1. LiRuS₃ (R3̄, No. 148): MACE-MPA-0 (machine-learned potential) average volume per atom 17 Å³ per atom
2. Y₄PdO₇ (C2/m, No. 12): SevenNet-0 (machine-learned potential) Hill-averaged shear modulus G_H 31.14 GPa, aggregate Young's modulus Y (VRH) 86.25 GPa, VRH Poisson's ratio 0.385, v_L (polycrystal) 5.359 km/s, aggregate shear-wave velocity V_S 2.316 km/s, Debye temperature from elastic constants 325.7 K
3. CdPbO₂ (Pmm2, No. 25), P = 8 GPa: r²SCAN+rVV10 calculated minimum vertical band gap 1.652 eV
4. Sn₂Ge₂Si₃ (R3m, No. 160), (0001)-plane biaxial strain: +1.6%: DFT (r2SCAN) strain component in the direction normal to (0001) -0.614 %
5. Zn6STe5 (P3m1), +1.5% biaxial strain in the (10-10) plane: hybrid DFT (HSE06) calculated minimum vertical band gap 1.314 eV, strain energy 3.719 meV/atom, mean biaxial stress (tension positive) 1.383 GPa
6. Y3ScIn4O12 (Pm): hybrid DFT (HSE06) average volume per atom 13 Å³ per atom
7. Na₂InBiBr₆ (R3, No. 146): MGGAC reciprocal of the direction-averaged inverse hole effective mass 0.980 m_e
8. UAsS (I4/mmm, No. 139): DFT (PBEsol) ΔH_f -1.1 eV per atom
9. Mg₆Rh₂Pt (P3̄m1, No. 164), (0001)-plane biaxial strain: -2%: PET-OMAD-S (machine-learned potential) average volume per atom 16 Å³ per atom
10. Y2BiO2 (I4/mmm): vdW-DF3-opt1 density of states N(E) averaged over approximately E_F ± 0.2 eV 0.123 states/eV per atom
11. YScInN₃ (Imm2, No. 44), +0.75% axial strain in the [001] direction: DFT (PBEsol) a 3.307 Å, b-axis lattice constant 4.682 Å, lattice constant c 9.897 Å, density 6.300 g cm⁻³, average nearest-neighbor distance ⟨d_NN⟩ 2.290 Å, distance from scandium to the closest atom in its first coordination shell 2.249 Å
12. NbMoAl₆ (P4/mmm, No. 123): MACE-MPA-0 (machine-learned potential) elastic stiffness constant C44 122.3 GPa, VRH Poisson's ratio 0.234, v_L (polycrystal) 7.793 km/s, aggregate shear-wave velocity V_S 4.589 km/s, Debye temperature from elastic constants 613.8 K
13. C₅₂H₃₂N₆ (P1̄, No. 2), P = 1 GPa: DD-RSH-CAM calculated VBM–CBM gap 3.6 eV
14. ordered Mg₀.₄Hg₀.₆Te (I4̄m2, No. 119): revM06 E_onset (α = 10 μm⁻¹) 2.920 eV, R(589 nm) 21.84 %, refractive index n (λ = 589 nm) 2.755, extinction coefficient at 589 nm 0.000, refractive index n (λ = 193 nm) 2.604, extinction coefficient at 193 nm 0.995
15. InGa6Sb7 (R3): DFT-LDA ΔH_f -0.1 eV per atom
16. IrRh₆In (P4/mmm, No. 123), +1.5% axial strain in the [001] direction: DFT (PBEsol) density of states N(E) averaged over approximately E_F ± 0.2 eV 0.893 states/eV per atom, strain energy 2.484 meV/atom, σ (uniaxial, tension positive) 3.834 GPa